{"formula": "(110) surface of silicon with every outermost atom terminated by a single hydrogen atom", "case": "etch step (*Si)Si(OH)3 + H2O(g) + NH3(g) → *SiH + NH3(g) + Si(OH)4(g) (H2O breaking the last Si-Si back bond, with NH3 as the proton's relay; once the site has reacted with 2 H2O), in-plane cell area of 1.25 nm²", "xc": "HSE06-D3(BJ)//r2SCAN+rVV10 with a CCSD(T) cluster correction", "remark": "r2SCAN+rVV10 missed its lab check on barriers; a higher saddle may lie on the way; the saddle covers only a later part of the step", "kinetic barrier from the starting point of the reaction pathway [eV]": 0.83, "energy of the transition state with respect to the infinitely separated reactants [eV]": -0.79}
{"formula": "clean Au(111)", "case": "ordered monolayer of the sulfonic acid C6H6O3S (R-SO3H → RSO3* + ½ H2, R = phenyl), 2-molecule cell, 3.92 molecules/nm²", "xc": "rev-vdW-DF2", "remark": "this kind of calculation missed its lab check; without the herringbone reconstruction", "ML thickness (top atom of uncoated substrate to top atom of film, leaving out H) [Å]": 7.2}
{"formula": "hydroxylated β-Ga2O3(010) with 5.8 terminal and 5.8 bridging OH/nm²", "case": "reaction O-H* + Sn(OMe)4 → O-Sn(OMe)3* + MeOH (first ligand exchange), surface supercell of 1.37 nm²", "xc": "HSE06-D3(BJ)//r2SCAN+rVV10", "remark": "not checked against measurements; other bonds change too", "E_ads before reaction (negative = bound) [eV]": -3.62}
{"formula": "Ni3Al", "sg": "Pm-3m", "case": "randomly placed Al vacancies, 5.8 per 100 lattice sites, or 23% of the Al sites, begun with parallel moments", "xc": "DFT-PBEsol", "shortest Al–Al distance [Å]": 3.37, "minimum interatomic distance r_min for Al-Ni pairs [Å]": 2.41, "shortest Ni–Ni distance [Å]": 2.33}
{"formula": "clean Mo(110)", "case": "C atom (bonded to 2 H, and to 3 Mo of the surface) of intact adsorbed CH2, coverage = 0.89/nm2", "xc": "PBEsol ΔSCF on r2SCAN+rVV10 geometries", "remark": "not checked against measurements", "work-function-corrected C 1s binding energy shift vs. C with 4 bonded H neighbours in CH4 vapour (Φ of the adsorbate-free surface added) [eV]": -2.51}
{"formula": "atomic F adsorbed on Pt(111)", "xc": "r2SCAN+rVV10//rev-vdW-DF2", "remark": "the same calculation in rev-vdW-DF2 missed its lab check on binding energies", "harmonic Gibbs free energy of adsorption at 10 Pa and 200 °C [eV]": -2.04, "harmonic Gibbs free energy of adsorption at 10 Pa and 300 °C [eV]": -1.84, "harmonic Gibbs free energy of adsorption at 10 Pa and 400 °C [eV]": -1.64}
{"formula": "wet chemical oxidation of the Ge-Si bond in SiGe (cluster model GeH(OH)2-SiH3) by aqueous H2O2", "case": "3 additional explicit water molecules, 1 M etchant, stepwise oxidation", "xc": "r2SCAN-D4/SMD//B3LYP-D4", "remark": "this method missed its lab check; the change with temperature is unreliable; ωB97M-V's barriers for Ge and SiGe are far above those from measured etch rates", "log10 of the Eyring rate constant per bond (s⁻¹) at 80 °C and 1 M etchant": 1.5}
{"formula": "SiC", "sg": "P63mc", "case": "interstitial Na at the C core of the basal 90° Shockley partial, 4H polytype, Burgers vector 1/3⟨1-100⟩, line along ⟨11-20⟩, glide plane (0001), core structure: glide set, with the single-period reconstruction, one defect per 12.3 Å of line", "xc": "DFT-r2SCAN", "remark": "this method missed its lab check in Si; the clean core has a lower form, which was corrected for", "binding energy to the dislocation (positive = attractive) at a Fermi level 0.51 eV above the VBM [eV]": 2.13, "binding energy to the dislocation (positive = attractive) at a Fermi level 2.07 eV above the VBM [eV]": 2.94}
{"formula": "ordered In0.5Al0.5P", "sg": "P-4m2", "case": "substitutional As impurity at the In site (As_In)", "xc": "r2SCAN with HSE06 band edges", "zero-phonon line for electron capture in charge state +1 [eV]": 1.21, "Franck-Condon shift dFC for capture of an electron by a center of charge +1 [eV]": 0.22, "⟨ħω⟩ (e⁻ capture, initial q = +1) [meV]": 38, "S (Huang–Rhys, lower bound) for e⁻ capture at q = +1": 5.7, "classical electron capture barrier for charge state +1 [eV]": 1.11, "luminescence band width at room temperature for capture of an electron by the defect with charge +1 [eV]": 0.27}
{"formula": "amorphous Si3N4 substrate covered with NH2 at 4.3 per nm² and NH at 4.3 per nm²", "case": "etch step (*N)2Si(OH)2 + H2O(g) → (*N)Si(OH)3 + *NH (H2O breaking the Si-N back bond, with a neighbouring group of the surface as the proton's relay; once the site has reacted with 1 H2O), reacting Si: initial d(Si-O) = 1.65, 1.66 Å, d(Si-N) = 1.74, 1.74 Å, 1.74 Å bond broken, 1.16 nm² supercell", "xc": "transition-state theory on rev-vdW-DF2//r2SCAN+rVV10", "remark": "r2SCAN+rVV10 missed its lab check on barriers; its edge-sharing tetrahedra may be unusually reactive; one patch of a glass that a learned potential made; one site of one small amorphous model; the surface is metastable, as it has a lower form", "log10 of the elementary-step rate per free surface site in s⁻¹ from the gas at p = 1 Torr and T = 25 °C": -9.0, "log10 of the elementary-step rate per free surface site in s⁻¹ from the gas at p = 1 Torr and T = 250 °C": -3.9, "log10 of the elementary-step rate per free surface site in s⁻¹ from the gas at p = 1 Torr and T = 600 °C": -1.1, "log10 of the forward rate constant (s⁻¹) at 25 °C, starting from the adsorbed reactant": -8.9, "log10 of the forward rate constant (s⁻¹) at 250 °C, starting from the adsorbed reactant": 0.8, "log10 of the forward rate constant (s⁻¹) at 600 °C, starting from the adsorbed reactant": 6.1}
{"formula": "HfO2(001) (monoclinic, hydroxylated, 7.6 bridging OH/nm²)", "case": "band of the bend of OH bonded to two Hf (mixed with the antisymmetric Hf-O stretch of O bonded to three Hf; the 4th highest in wavenumber of 4 such; one mode per cell) at the reacting site before the step O-H* + (O)2HfCl2* → (O)3HfCl* + HCl (earlier: HfCl4 binds at O-H and loses Cl as HCl, then the grafted group loses Cl as HCl to another O-H; one surface proton had also moved), simulation cell of 1.1 nm²", "xc": "r2SCAN+rVV10", "remark": "such values missed their lab check in r2SCAN+rVV10; less sure, as it couples to atoms that were held", "harmonic wavenumber [1/cm]": 656}
{"formula": "a-In-Zn-O (cation ratio In:Zn = 1:2)", "case": "In atom (bonded to 5 O; 3.63 Å from the defect) at an O vacancy holding one H (charge +1; as H on metal; the missing O was bonded to 2 In and 2 Zn; nearest metals Zn at 2.0 Å, In at 2.1 Å, Zn at 2.1 Å, In at 2.5 Å and Zn at 2.9 Å)", "xc": "HSE06 on r2SCAN geometries", "remark": "such values missed their lab check, which had only other elements; a learned potential made the glass", "quadrupole coupling constant C_Q of ¹¹⁵In [MHz]": -227}
{"formula": "titanium mononitride (TiN)", "sg": "Fm-3m", "case": "brittle cleavage along a (100) sheet of V solutes occupying Ti lattice sites, areal density of V 2.79 per nm² (1 every 4 planar primitive cells), neutral cell, cut across a 2.12 Å interlayer gap, mixed Ti/N termination on each face", "xc": "r2SCAN+rVV10 on r2SCAN geometries", "remark": "not checked against measurements", "segregation energy per V atom from the bulk to the relaxed fracture surface (negative for an embrittler) [eV]": 0.13, "relative change in relaxed cleavage energy compared with the pristine crystal [%]": 1.7, "relaxed cleavage energy (sum over both faces) [J/m^2]": 3.64}
{"formula": "Si on Al's site near the interface of amorphous Al2O3 on amorphous SiO2", "case": "1.7 Å into the amorphous Al2O3 from interface 2, at a site bonded to 4 O", "xc": "DFT-r2SCAN", "remark": "one site in one model; a metastable level in HSE06; the glass itself may hold the carrier; includes a wider rearrangement of the stack; not converged with the cell's size; the same calculation in HSE06 missed its lab check", "trap energy ET − EV for the +1/0 transition, with respect to the a-Al2O3 valence band [eV]": 4.30}
{"formula": "Ru on the Si site at the coincidence interface between tetragonal MoSi2(110) and Ta-terminated TaN(0001) in the WC structure", "case": "one impurity atom per 0.71 nm², near-coincidence match of 4:9 surface cells, in-plane rotation 0.1°, misfit accommodated by straining TaN 2.8% and 2.5%", "xc": "DFT-r2SCAN", "remark": "not checked against measurements; an idealized interface, with no sites tried inside the TaN; may not be fully relaxed; the host has moments that may be an artifact; the conductor would break within itself first", "E_seg^surf for solute left on TaN after separation (reference: substitutional site in bulk MoSi2, negative if bound) [eV]": -3.01}
{"formula": "near-interfacial O_i defect in the a-Al2O3/single-layer MoS2 heterostructure", "case": "site 2.1 Å deep on the a-Al2O3 side of interface 1, coordination 1 Al + 1 O for q = +2, 2 Al + 1 H for q = -2", "xc": "HSE06+D3(BJ)", "remark": "one site in one model; shallow levels aren't counted; includes a wider rearrangement of the stack; the defect moves or rebonds away from this site", "energetically favoured charge state with the Fermi level at the valence-band maximum of single-layer MoS2 [e]": 2, "stable charge state with the Fermi level at the conduction band minimum of monolayer MoS2 [e]": -2}